r²SCAN gives a neutral V vacancy in Ti3V2Si3 (P63/mcm) (32-atom cell, from the pure elements) an energy of formation of 2.95 eV.
GGA-PBE gives a neutral missing Zr atom in beta-zirconium monosilicide (28-atom cell, Zr-rich) an energy of formation of 3.83 eV.